Simulation summary

Crystal; Space group; Functional; Electronic band gap at the r2SCAN+SOC level [eV]
C4H7BF2N2O2; P21/c; r2SCAN + SOC; 3.21